{"compound": "HfNi2Si2", "space_group": "I4/mmm", "system": "(111) top surface, current along [1-10], single crystal with fully diffuse surfaces", "method": "r²SCAN + a Boltzmann size-effect model", "remark": "not checked against measurements; its bulk resistivity comes from a calculation that missed its lab check", "electrical resistivity as a 5 nm thin film at 295 K [micro-ohm cm]": 23.3, "electrical resistivity as a 10 nm thin film at 295 K [micro-ohm cm]": 19.5, "electrical resistivity as a 20 nm thin film at 295 K [micro-ohm cm]": 17.4}